{"compound": "GaAl3As3Sb", "space_group": "R3m", "method": "r2SCAN", "reciprocal of the direction-averaged inverse hole effective mass [mₑ]": 0.204, "largest normal-mode wavenumber at the simulation cell's Brillouin-zone center [cm⁻¹]": 377.8}